Simulation summary

alpha-quartz SiO2 (P3221), N on O's site next to interstitial F, charge -1, C1 symmetry, local vibrational mode: the only one, an asymmetric Si-N-Si stretch, in a phonon gap by RPBE at r2SCAN's lattice (remark: its lab check passed, but had no case like this) -> harmonic frequency 991 1/cm